First-principles data

- 3C-SiC, N_{i}, charge +1, 2 unpaired electrons, no free-carrier scattering: HSE06 (partly with r2SCAN force constants) + T-matrix and Boltzmann transport (remark: the same calculation in r2SCAN missed its lab check on dopants that give free carriers; the defect's scattering is probably a little low; leaves out scattering by the defect's spin or reorientation; may not be converged in the phonon mesh; from a small supercell, whose images affect the defect strongly) lattice thermal conductivity at 300 K (1e17 defects/cm³) 540 W/(m K), lattice thermal conductivity at 300 K (1e18 defects/cm³) 529 W/(m K), lattice thermal conductivity at 300 K (1e19 defects/cm³) 455 W/(m K), lattice thermal conductivity at 300 K (1e20 defects/cm³) 269 W/(m K), lattice thermal conductivity at 300 K (1e21 defects/cm³) 119 W/(m K)